DFT results

BiSr3S4(100) slab [I4/mmm], slab thickness = 6.0 Å by MACE-MPA-0 (machine-learned potential) → surface energy 0.25 J/m2
Ga3PtRu2(101) slab [P4/mmm], slab thickness = 8.6 Å by DFT-HSE06 (remark: doubtful: it includes the strain energy of another functional's geometry) → surface energy 2.20 J/m2